crystal, symmetry, theory, calculated energy band gap [eV]
Cs2CdZn5O7, Pmn21, hybrid DFT (HSE06), 2.34
InRuO4, P2_1/c, hybrid DFT (HSE06), 1.77
Y11BeW12O48, P1, r2SCAN+U, 1.84
Na2SbAsO6, Imma, hybrid DFT (HSE06), 3.08
ThMo2O8, P21/c, hybrid DFT (HSE06), 5.09
Sc5AsSe4, Immm, hybrid DFT (HSE06), 0.00
Mg8Be8PbSn15P32, P-4, r2SCANh, 1.52
Ga3HfSe3S2, P3m1, DFT (r2SCAN), 0.72
Ag2GaBO4, I-4, r2SCANh, 1.80
lithium zirconium nitride (Li2ZrN2), P-3m1, hybrid DFT (HSE06), 2.78
KB3SeO7, P2_1/c, hybrid DFT (HSE06), 6.16
Ba16Al8SnSb7S39Cl, Cm, HSEsol, 2.02
InSiSe3, P-31m, r2SCAN+rVV10, 1.24
HfAl4C4, P-3m1, hybrid DFT (HSE06), 0.45
Ca4Ag4Bi4Ge4(OH)3Se14Cl, P-1, r2SCAN+rVV10, 0.91
Ba2Nb2O7, Imma, r2SCAN+rVV10, 2.79
Al2VO5, Cmcm, hybrid DFT (HSE06), 2.68
CsScTe2, I4/mcm, an optimally tuned hybrid with spin-orbit coupling, 3.08
Ba5Ti3O10(O2), P4/nmm, hybrid DFT (HSE06), 3.29
LiAl2O2N, Pmc2_1, r2SCAN+rVV10, 4.69
BeGa2SnP4, I-4, hybrid DFT (HSE06), 1.74
Tl2CaSe2, P-3m1, hybrid DFT (HSE06), 1.21
GdAs31Te16Se32, Cm, hybrid DFT (HSE06), 1.00
Ba2Cu2ThSe5, C2/m, DFT (r2SCAN), 0.96